Computed values

According to rev-vdW-DF2, atomic O adsorbed on Ru/Si-terminated CsCl-type RuSi(110) precovered with 14.4 Si per nm² (0.97 nm² cell) (remark: this method missed its lab check on clean surfaces) has an energy of formation from H₂O(g) and H₂(g) of -1.47 eV and an adsorption energy penalty vs. the clean surface (positive = weaker binding) of -1.24 eV.
At the DFT-r2SCAN level, an O vacancy near the interface of Al2O3 on In-terminated InP(001) (1.1 Å into the amorphous Al2O3 from interface 1, the upper cation-terminated (001) face of InP against Al2O3, at a site bonded to 2 Al + 1 In, Fermi level at the VBM of InP, against O2 molecules) (remark: one site in one model; a lower structure may be missing; not checked against measurements) shows a defect formation energy E_f for q = +2 of 3.07 eV.
At the DFT-r2SCAN level, interstitial H near the interface of Hf0.5Zr0.5O2/SiO2 on Si(001) (0.7 Å into the amorphous SiO2 from interface 2, the first interface of SiO2 with Hf0.5Zr0.5O2, bonded to 1 O at charge +1, bonded to 1 Hf + 1 Zr at charge -1, Fermi level at the VBM of Si, against H2 molecules) (remark: one site in one model; its depth differs with its charge; not checked against measurements) shows a defect formation energy E_f for q = -1 of 0.53 eV.
According to DFT-r2SCAN, a vacancy on the Ga site near the interface of SiO₂ on both polar surfaces of Al₀.₂₅Ga₀.₇₅N (3.9 Å into the Al0.25Ga0.75N from interface 2, the N face, (000-1), of Al0.25Ga0.75N against SiO2, at a site bonded to 4 N, Fermi level at the VBM of Al0.25Ga0.75N, against α-Ga) (remark: one site in one model; the defect moves or rebonds away from this site; not checked against measurements) has a defect formation energy E_f for q = +2 of 6.17 eV.
At the r²SCAN+rVV10//rev-vdW-DF2 level, SiH₃SiH₂ adsorbed on Si-terminated Mo₃Si(110) precovered with 4.4 Cl per nm² (supercell area of 1.35 nm²) (remark: the same calculation in rev-vdW-DF2 missed its lab check on clean surfaces; the layer rearranges into a higher form than its reference, and a lower one may exist; an adsorbate has partly split; an adsorbed state may be short-lived) shows an energy of formation from SiH₄(g) and H₂(g) of -2.18 eV and an adsorption energy penalty vs. the clean surface (positive = weaker binding) of -0.11 eV.
At the DFT-r2SCAN level, an O vacancy near the interface of HfO₂/SiO₂ on Si(110) (1.9 Å into the amorphous SiO2 from interface 1, the upper (110) face of Si against SiO2, at a site bonded to 2 Si, Fermi level at the VBM of Si, against O2 molecules) (remark: one site in one model; not checked against measurements) shows a defect formation energy E_f for q = 0 of 5.07 eV.
According to r²SCAN+rVV10//rev-vdW-DF2, AlCl2 adsorbed on Al-terminated NiAl(100) (remark: the same calculation in rev-vdW-DF2 missed its lab check) has a formation energy, ΔE_form, using solid Al, HCl gas and H₂ gas as references of -3.84 eV.
At the HISS level, V_Si near the interface of SiO₂ on a strain-relaxed Si₀.₂₅Ge₀.₇₅(001) substrate (1.0 Å into the Si0.25Ge0.75 from interface 1, at a site bonded to 1 Ge + 1 O + 2 Si, Fermi level at the VBM of Si0.25Ge0.75, against Si) (remark: one site in one model; includes a wider rearrangement of the stack; its rebonding leaves an atom further out short of a bond; not checked against measurements) shows a defect formation energy E_f for q = +1 of 3.10 eV.
At the DFT-r2SCAN level, C_Si near the 4H-SiC(1-100)/SiO₂ interface (0.3 Å into the 4H-SiC from interface 2, at a site bonded to 3 C + 1 O, Fermi level at the VBM of 4H-SiC, against graphite and Si) (remark: one site in one model; not checked against measurements) shows a defect formation energy E_f for q = +1 of 5.35 eV, a defect formation energy E_f for q = 0 of 5.28 eV, a defect formation energy E_f for q = -1 of 8.24 eV and a defect formation energy E_f for q = -2 of 11.37 eV.
According to optB88-vdW//rev-vdW-DF2, cyclo-CCHCHCHCHCH–Ru adsorbed on the mixed Al–Ru termination of RuAl(110) (remark: the same calculation in rev-vdW-DF2 missed its lab check; an adsorbate's ring lies on the surface, and has nearly left its metal) has a formation energy, ΔE_form, using solid Ru, CH₄ gas and H₂ gas as references of 6.14 eV.
At the DFT-r2SCAN level, O interstitial near the HfO₂–Si(001) interface (0.7 Å into the Si from interface 1, the upper (001) face of Si against HfO2, bonded to 2 Hf + 1 Si at charge 0, bonded to 3 Hf at charge -2, Fermi level at the VBM of Si, against O2 molecules) (remark: one site in one model; includes a wider rearrangement of the stack; its rebonding leaves an atom further out short of a bond; not converged with the cell's size; its depth differs with its charge; not checked against measurements) shows a defect formation energy E_f for q = -1 of -1.98 eV.
At the RPBE//rev-vdW-DF2 level, atomic O adsorbed on Rh(211) precovered with 7.5 C per nm² (1.07 nm² cell) (remark: the same calculation in rev-vdW-DF2 missed its lab check on clean surfaces; the surface itself rearranges; the search may have missed a lower arrangement of the layer; may include a further rebuilding of the surface) shows an energy of formation from H₂O(g) and H₂(g) of 0.82 eV and an adsorption energy penalty vs. the clean surface (positive = weaker binding) of 0.45 eV.
According to DFT-HSE06, oxygen vacancy near the interface of germanium (111) with GeO₂ (d = 0.6 Å into a-GeO₂ from interface 1, 2 Ge nearest neighbors, E_F − E_V(Ge) = 0, O₂-molecule chemical potential) (remark: one site in one model; not converged with the cell's size; not checked against measurements) has a defect formation energy E_f for q = +2 of 4.39 eV.
At the DFT-HSE06 level, interstitial O in amorphous In-Ga oxide (In:Ga = 1:5) (at a site where it rests at charge 0 as a peroxide ion, with O bonded to Ga at 1.97 Å, Ga at 2.01 Å, and O bonded to Ga at 1.92 Å, Ga at 2.02 Å, Fermi level at the conduction band minimum, against ½O2) (remark: a learned potential made the glass; not checked against measurements, and a related check on crystals missed; one site in one model; includes a lasting rearrangement of the glass) shows an E^f (q = -2) of -1.93 eV.
At the rev-vdW-DF2 level, SiHCl₂ adsorbed on Si-terminated TaSi₂(10-12) precovered with 6.5 I per nm² (supercell area of 1.53 nm²) (remark: this method missed its lab check on clean surfaces; the surface itself rearranges; the layer rearranges into a higher form than its reference, and a lower one may exist; an adsorbed state may be short-lived; the search may have missed a lower arrangement of the layer) shows a formation energy referenced to gas-phase HCl, SiH₄ and H₂ of -1.14 eV and an adsorption energy penalty vs. the clean surface (positive = weaker binding) of 1.32 eV.
At the DFT-r2SCAN level, vacant Al site near the boundary between Al₂O₃ and Al₀.₂₅Ga₀.₇₅N(0001) (0.8 Å into the Al0.25Ga0.75N from interface 1, the Ga face, (0001), of Al0.25Ga0.75N against Al2O3, at a site bonded to 3 N + 1 O, Fermi level at the VBM of Al0.25Ga0.75N, against fcc Al) (remark: one site in one model; not checked against measurements) shows a defect formation energy E_f for q = -1 of 10.02 eV, a defect formation energy E_f for q = -2 of 11.36 eV and a defect formation energy E_f for q = -3 of 13.27 eV.
At the HISS level, interstitial O near the interface of Al2O3 on cation-terminated In0.5Ga0.5As(001) (9.0 Å into the In0.5Ga0.5As from interface 2, the lower cation-terminated (001) face of In0.5Ga0.5As against Al2O3, bonded to 1 As + 1 Ga at charge 0, bonded to 2 Ga + 2 In at charge -2, Fermi level at the VBM of In0.5Ga0.5As, against O2 molecules) (remark: one site in one model; its depth differs with its charge; not checked against measurements) shows a defect formation energy E_f for q = -2 of 1.51 eV.
At the rev-vdW-DF2 level, Si(CH3)2(OC(CF3)(CHC(CF3)(O))) adsorbed on Cu(111) (remark: this method missed its lab check) shows a ΔE_form against gas-phase CH₄, SiH₄, H₂O, HF and H₂ of 8.95 eV.
At the optB88-vdW//rev-vdW-DF2 level, Al(dmap) adsorbed on Al/Cu-terminated θ-CuAl2(101) (dmap: 1-dimethylamino-2-propoxide) (remark: the same calculation in rev-vdW-DF2 missed its lab check) shows a ΔE_f (vs. Al(s), CH₄(g), H₂O(g), NH₃(g), H₂(g)) of 1.85 eV.
According to DFT-r2SCAN, interstitial N near the interface of amorphous Al2O3 on amorphous InGaZnO4 (1.1 Å into the amorphous InGaZnO4 from interface 1, bonded to 1 Ga + 2 O at charge +3, bonded to 1 Al + 1 Ga + 1 O + 1 Zn at charge -1, Fermi level at the VBM of amorphous InGaZnO4, against N2 molecules) (remark: one site in one model; a lower electronic state wasn't relaxed; not checked against measurements) has a defect formation energy E_f for q = +1 of 1.37 eV.
According to DFT-r2SCAN, germanium substituting for silicon near the interface of amorphous SiO₂ on amorphous InGaZnO₄ (5.7 Å into the amorphous SiO2 from interface 2, at a site bonded to 4 O, Fermi level at the VBM of amorphous InGaZnO4, against Ge and Si) (remark: one site in one model; not checked against measurements) has a defect formation energy E_f for q = 0 of 3.93 eV.
According to DFT-HSE06, near-interfacial V_O in an amorphous ZrO₂/Al₂O₃ bilayer, both layers amorphous (2.0 Å deep in amorphous ZrO₂ measured from interface 1, site bonded to 3 Zr atoms, Fermi level at its own VBM, O₂ molecules as reservoir) (remark: one site in one model; not checked against measurements) has a defect formation energy E_f for q = 0 of 6.29 eV.
According to DFT-HSE06, an As vacancy near the interface of pseudomorphic Al0.25Ga0.75As on GaAs(001) (5.0 Å into the Al0.25Ga0.75As from interface 1, at a site bonded to 1 Al + 3 Ga, Fermi level at the VBM of GaAs, against grey As) (remark: one site in one model; includes a wider rearrangement of the stack; not converged with the cell's size; not checked against measurements) has a defect formation energy E_f for q = -2 of 5.63 eV.
According to DFT-r2SCAN, interstitial oxygen in amorphous indium gallium oxide (In:Ga = 1:1) (at a site where it sits at charge 0 as a peroxide ion, one O bonded to In at 2.26, 2.31 and 2.41 Å, the other O to In at 2.16 and 2.30 Å, E_F at the CBM, referenced to ½O₂) (remark: a learned potential made the glass; not checked against measurements, and a related check on crystals missed; a single hole may be bound too weakly; one site in one model; a lower form of another sort isn't counted) has an E^f (q = -1) of 0.12 eV.